Cu4Hg2Ge2Te3S5 (space group Pm); PET-OMAD-S+D3(BJ) (machine-learned potential); volume per atom 21.7 Å³ per atom
Nb5Mo (space group Cmmm); r²SCAN; volume per atom 17.5 Å³ per atom
Cu2CdTiSe2Te2 (space group Fmm2, no. 42); PET-OMat-S (machine-learned potential); volume per atom 26.6 Å³ per atom
ordered BaSe0.8Te0.2 (space group Immm, no. 71); PET-OMAD-S (machine-learned potential); volume per atom 36.6 Å³ per atom
Ta2NbCN2 (space group P3m1, no. 156); GGA-PBEsol; volume per atom 10.8 Å³ per atom
Ni2SnO4 (space group Fd-3m); rigid-ion Morse (force field); volume per atom 11.3 Å³ per atom
SnGe3SSe3 (space group Pm, no. 6); r²SCAN; volume per atom 24.3 Å³ per atom
YSc3Al2N6 (space group Cm, no. 8); GGA-PBEsol; volume per atom 10.8 Å³ per atom